First-principles data

ZnHg3S4 [I-42m] (temperature: 600, bands: hse06, carriers: electrons, doping: 19) was studied in r2SCAN's bands fitted to HSE06's (with spin-orbit coupling), where its HSE06+SOC band gap of the bands used equals 1.00 eV.
Within r2SCAN's bands fitted to HSE06's (with spin-orbit coupling), GaRbSb4 [Pnma] (temperature: 300, bands: hse06, carriers: holes, doping: 19) is found to have a HSE06+SOC band gap of the bands used of 0.79 eV.
Within r2SCAN's bands fitted to HSE06's (with spin-orbit coupling), ZnHgTe2 [Pna21] is found to have a HSE06+SOC band gap of the bands used of 0.72 eV.
Within r2SCAN's bands fitted to HSE06's (with spin-orbit coupling), SiS [Cmc21] is found to have a HSE06+SOC band gap of the bands used of 0.83 eV.
MgSb2O4 [P42/mbc] (temperature: 900, bands: hse06, carriers: electrons, doping: 19) was studied in r2SCAN's bands fitted to HSE06's (with spin-orbit coupling), where its HSE06+SOC band gap of the bands used equals 3.40 eV.
MgTe9 [C2] (temperature: 600, bands: hse06, carriers: holes, doping: 19) was studied in r2SCAN's bands fitted to HSE06's (with spin-orbit coupling), where its HSE06+SOC band gap of the bands used equals 1.00 eV.
CuAgP4 [P21] (temperature: 600, bands: hse06, carriers: holes, doping: 19) was studied in r2SCAN's bands fitted to HSE06's (with spin-orbit coupling), where its HSE06+SOC band gap of the bands used equals 1.46 eV.
tetragonal scheelite VBiO4 (temperature: 900, bands: hse06, carriers: electrons, doping: 19) was studied in r2SCAN's bands fitted to HSE06's (with spin-orbit coupling), where its HSE06+SOC band gap of the bands used equals 3.09 eV.